CaAuCuSi2 (I-4m2) by MACE-MPA-0 (machine-learned potential) → formation energy from the elements -0.44 eV/atom
MnCo2Zn4 (R-3m, no. 166) by MACE-MPA-0 (machine-learned potential) → formation energy from the elements -0.03 eV/atom
SnPb2SiO8 (P2/m) by DFT-LDA (remark: doubtful: it includes the strain energy of another functional's geometry) → formation energy from the elements -1.73 eV/atom
Pt5Cu (Cmmm, no. 65) by BLYP → formation energy from the elements -0.08 eV/atom
Ni5InP (P4/mmm, no. 123) by GGA-PBEsol → formation energy from the elements -0.37 eV/atom
W2NiAl3 (R-3m, no. 166) by PET-OMat-S (machine-learned potential) → formation energy from the elements -0.21 eV/atom
Rh6SnSb (Fm-3m, no. 225) by TPSS → formation energy from the elements -0.29 eV/atom
ordered Zr0.5Ti0.5Si2 (C2/m, no. 12) by r²SCAN+SOC (remark: doubtful: it includes the strain energy of another functional's geometry) → formation energy from the elements -0.31 eV/atom
Au2CuSiTe4 (I-4) by optB88-vdW → formation energy from the elements -0.03 eV/atom
TaSi (I41md, no. 109) by DFT-LDA → formation energy from the elements -0.17 eV/atom
CdHgSeTe (Pm) by r²SCAN+SOC (remark: doubtful: it includes the strain energy of another functional's geometry) → formation energy from the elements -0.44 eV/atom
Zr2TiN (P63/mmc, no. 194) by r²SCAN+D3(BJ)-ATM → formation energy from the elements -0.95 eV/atom
SrZn4Si3 (P4/mmm, no. 123) by r²SCAN+SOC → formation energy from the elements -0.19 eV/atom
Cs3Au2Br (Immm, no. 71) by PET-OMat-S (machine-learned potential) → formation energy from the elements -0.86 eV/atom
Al5N2SbP2 (Cm, no. 8) by DFT-LDA (remark: doubtful: it includes the strain energy of another functional's geometry) → formation energy from the elements -0.71 eV/atom
Mg2SiGeO6 (C2/m) by r²SCAN → formation energy from the elements -2.51 eV/atom
LaBiO2Se (P21/m, no. 11) by MS-B86bl → formation energy from the elements -1.93 eV/atom
VRh2Ni (P4/mmm, no. 123) by AM05 → formation energy from the elements -0.33 eV/atom
MgZnK2F6 (Fm-3m) by LAK (remark: doubtful: it includes the strain energy of another functional's geometry) → formation energy from the elements -3.34 eV/atom
ilmenite-type ZnSnO3 (R-3, no. 148) by r²SCAN+D3(BJ)-ATM → formation energy from the elements -1.75 eV/atom
Pb2Ge3C (Imm2, no. 44) by AM05 → formation energy from the elements 0.52 eV/atom
LaPdAs2 (R-3m, no. 166) by PET-MAD-S 1.6 (machine-learned potential) (remark: doubtful: it relaxed to a cell whose proportions differ from the given one's by over 8%) → formation energy from the elements -0.88 eV/atom
Ga2Se2S (Cm, no. 8) by rVV10 → formation energy from the elements -0.54 eV/atom
Na3TaSeS3 (Cm) by r²SCAN → formation energy from the elements -1.28 eV/atom